formula; symmetry; system; functional; remark; result
pristine Mo(110); -; "C atom (in C3H9Si; bonded to 3 H and Si, and to Mo of the surface; one of 2 alike) of the adsorbed product of the step SiMe3(NMe2) → SiMe3* + NMe2*, surface coverage 0.89 nm⁻²"; PBEsol ΔSCF on r2SCAN+rVV10 geometries; "its lab check passed, but had no case like this; the product may have lower forms"; core-level C 1s binding energy (from the Fermi level, calibrated to one measured line) 284.05 eV
Heusler SnPd2Sc; Fm-3m; cell and coordinates from the r²SCAN meta-GGA; GGA-PBEsol; -; mean Fermi velocity 5.49 ×10⁵ m/s